First-principles data

methylated amorphous SiO2 (a model of SiOCH), with 2.8 Si-CH3 and 1.4 OH per nm², reaction benzotriazole → C6H4N3* + H* (by N-H scission, opening one of the surface's Si-O bonds), 1.45 nm² cell, gas at 10 Pa / transition-state theory on HSE06-D3(BJ)//r²SCAN+rVV10 (remark: r2SCAN+rVV10 missed its lab check on sticking probabilities; one patch of a glass that a learned potential made; the slab may have a lower form; with estimated vibrations) / log10 of the rate constant of the reaction from the adsorbed state in s⁻¹ (250 °C) -6.8
amorphous Si3N4 with 4.3 NH2 and 4.3 NH per nm², reaction [C5H7O2]* + RuCp2 → C5H5* + [C5H7O2]Ru(C5H5) (RuCp2 = bis(cyclopentadienyl)ruthenium) at a full inhibitor layer of acetylacetone (enol) (bound by Hacac + NH2* → C5H7O2* + NH3; 3.4 per nm²), 1.16 nm² cell, gas at 10 Pa / transition-state theory on optB88-vdW//r²SCAN+rVV10 (remark: not checked against measurements; from a constrained structure, not a true saddle; its edge-sharing tetrahedra may be unusually reactive; one patch of a glass that a learned potential made; the slab has a lower form; with estimated vibrations) / log10 of the rate constant of the reaction from the adsorbed state in s⁻¹ (250 °C) -53.6
amorphous Al2O3 with 7.2 OH per nm², reaction O-H* + Mo(MeCp)(CO)2(NO) → O-Mo(CO)2(NO)* + MeCpH (Mo(MeCp)(CO)2(NO) = dicarbonyl(methylcyclopentadienyl)(nitrosyl)molybdenum) at a full inhibitor layer of acetic acid (bound by AcOH + OH* → C2H3O2* + H2O; 5.4 per nm²), 1.11 nm² cell, gas at 10 Pa / transition-state theory on rev-vdW-DF2//r²SCAN+rVV10 (remark: not checked against measurements; one patch of a glass that a learned potential made; the reference layer relaxed to a lower form; the slab has a lower form; with estimated vibrations) / log10 of the rate constant of the reaction from the adsorbed state in s⁻¹ (250 °C) -17.0
Ru(dmbd)(CO)2* on a-HfO2 (6.7 OH per nm²), formed via Ru(dmbd)(CO)3 → Ru(dmbd)(CO)2* + CO, reaction Ru(dmbd)(CO)2* + H2 → Ru(dmbd)(CO)(H2)* + CO, 1.19 nm² cell, gas at 10 Pa / transition-state theory on HSE06-D3(BJ)//r²SCAN+rVV10 (remark: not checked against measurements; a higher saddle may lie on the way; one patch of a glass that a learned potential made; the ligand could probably leave far faster unaided; the precursor's own reaction is doubtful; the saddle covers only part of the step; with estimated vibrations) / log10 of the rate constant of the reaction from the adsorbed state in s⁻¹ (250 °C) -0.2
clean Ru(0001), reaction HfCp(NMe2)3 → Hf(C5H5)(NMe2)2* + NMe2* (HfCp(NMe2)3 = (cyclopentadienyl)tris(dimethylamido)hafnium) at a full inhibitor layer of butanoic acid (bound by nPrCOOH → C4H7O2* + ½ H2; 6.3 per nm²), less one molecule per cell,, 1.57 nm² cell, gas at 10 Pa / transition-state theory on optB88-vdW//r²SCAN+rVV10 (remark: not checked against measurements; from a constrained structure, not a true saddle; with estimated vibrations) / log10 of the rate constant of the reaction from the adsorbed state in s⁻¹ (250 °C) -47.7
clean W(110), reaction MoCl5 → MoCl5* (between the inhibitors) at a full inhibitor layer of 1-hexene (bound by BuCHCH2 → C6H11* + ½ H2; 3.4 per nm²), 1.48 nm² cell, gas at 10 Pa / transition-state theory on rev-vdW-DF2//r²SCAN+rVV10 (remark: not checked against measurements; from a constrained structure, not a true saddle; the adsorbed precursor is ionized, so this holds only at about one per cell; the inhibitors move aside, over an unknown barrier; the top may be a constrained point on the way into the layer; with estimated vibrations) / log10 of the rate constant of the reaction from the adsorbed state in s⁻¹ (400 °C) 5.5